Task: estimate the r²SCAN result for ordered Zr0.25Ti0.75N in Cmmm, orthorhombic (+1.6% isotropic strain within the (001) plane).
Answer: longest distance from Ti to its first shell of neighbours 2.204 Å and strain normal to the (001) plane -0.992 %

Task: estimate the SevenNet-l3i5 (machine-learned potential) result for SrCaPb2O6 in Imm2.
Answer: lowest optical phonon at the zone centre (negative if imaginary) -89.72 cm⁻¹